DD-RSH-CAM with spin-orbit coupling run on KSbSe2 [P-1] finished: calculated Eg^dir − Eg (DD-RSH-CAM) = 0.04 eV
DD-RSH-CAM with spin-orbit coupling run on rhombohedral CdMgO2 [R-3m, no. 166] finished: calculated Eg^dir − Eg (DD-RSH-CAM) = 0.50 eV